crystal; symmetry; case; theory; remark; isotropic ²⁷Al HFCC [MHz]; ²⁷Al dipolar hyperfine coupling b (A_∥ = a_iso + 2b) [MHz]
wurtzite AlN; P63mc; Se on N's site, charge 0, spin 1/2, about Cs symmetry, nucleus: Al with 3 N at 1.88 to 1.89 Å, 1 Se at 2.36 Å and 2 Al at 2.62 to 2.64 Å, with the most spin; r2SCAN on HSE06 geometries; the isotropic part lacks core polarization; 262; 29.7
alpha-aluminum(III) oxide; R-3c, rhombohedral; C-Zn pair (C_Al–Zn_Al), charge -1, spin 1/2, about C1 symmetry, nucleus: Al with 6 O at 1.75 to 2.06 Å, 3.1 Å from the atom with the most spin; hybrid DFT (HSE06); the isotropic part lacks core polarization; 22.8; 1.93